Calculated properties

a self-trapped hole center in the peroxide configuration (q = +2) in a-InGaZnO$_{4}$ (quench rate 3 K ps⁻¹) (on atoms within a few Å of an O site at the VBM, initial O–Zn bond lengths 1.89, 1.94, 1.99 and 2.10 Å) was studied in r²SCAN (remark: a learned potential made the glass; not checked against measurements, and a related check on crystals missed; a single hole may be bound too weakly; one site in one model; a lower form of another sort isn't counted; the holes would rather be in the valence band), where its U_eff equals -1.20 eV.